DFT (PBEsol) run on Y2NiAl4Si2 (I4/mmm) (remark: doubtful: it relaxed to a cell whose proportions differ from the given one's by over 8%) finished: density of states within about 0.4 eV of the Fermi energy = 0.321 states/eV per atom
DFT (PBEsol) run on D022 VAl3 (I4/mmm), Cr substituting for V, 20% Cr finished: density of states within about 0.4 eV of the Fermi energy = 0.344 states/eV per atom, degree of spin polarisation around EF = 19.22 %, M_tot per cell = 0.676 μ_B, highest spin magnetic moment among all atomic sites = 0.898 μ_B
BEEF-vdW run on Y3Cu9ZnGa5 (C2/c), far pair finished: density of states within about 0.4 eV of the Fermi energy = 0.494 states/eV per atom
r²SCAN+rVV10 run on ZnCdMgSe3 (No. 8), indium substitutional on zinc (In_Zn), on 1 of 6 sublattice sites finished: computed max. energy gap near EF = 1.652 eV, computed E_LUMO − E_HOMO = 0.000 eV